TiV₂RuN₂ (space group Imm2, no. 44) | SevenNet-0 (machine-learned potential) | minimum optical phonon frequency ω_min at the Γ point (imaginary modes negative): 36.85 1/cm
γ-TiCu (space group P4/nmm, no. 129), +1.5% biaxial strain in the (110) plane | optB88-vdW | theoretical band gap: 0.00 eV
CaCo₂SiSb (space group I4mm, no. 107), -1.2% biaxial strain in the (001) plane | MACE-MPA-0 (machine-learned potential) | atomic volume: 16.8 Å³ per atom
cubic mercuric telluride (space group F4̄3m, no. 216), +1.5% biaxial strain in the (110) plane, other dimensions held | PBEsol+SOC (remark: doubtful: so small a gap may close between the k-points) | theoretical band gap: 0.02 eV; vs measured: unstrained HgTe (zincblende, F-43m): band gap 0.0 eV (298 K, zero-gap, direct)
Na₂CaGeCl₆ (space group R3, no. 146), at 2 GPa | HSE06 hybrid DFT | theoretical band gap: 5.06 eV
TiMo₃S₆Te₂ (space group P3m1, no. 156), +3% biaxial strain in the (0001) plane, other dimensions held | HSE06+D3(BJ) | theoretical band gap: 0.00 eV
CsKZrF6 (space group P312), -4.5% biaxial strain in the (10-10) plane, other dimensions held | HSE06+BSE | binding energy of the first direct exciton: 3.792 eV | energy of the lowest optically active exciton: 6.275 eV | index of refraction n at a wavelength of 589 nm accounting for electron-hole attraction: 1.522
Ti₂IrCu₅ (space group C222, no. 21) | TM | N(E) within ~0.2 eV of E_F: 0.553 states/eV per atom
B27 titanium monosilicide, +0.5% biaxial strain in the (001) plane | WC | N(E) within ~0.2 eV of E_F: 0.311 states/eV per atom
In2NAs (space group P-4m2), -2.4% biaxial strain in the (001) plane | PET-OMAD-S (machine-learned potential) | atomic volume: 20.9 Å³ per atom
MgAg6Al (space group P-6m2) | DFT (PBEsol) | atomic volume: 16.5 Å³ per atom
Ba₂PdPtTe₂ (space group Pc, no. 7) | HSE06 hybrid DFT | electron effective mass m*: 0.13 mₑ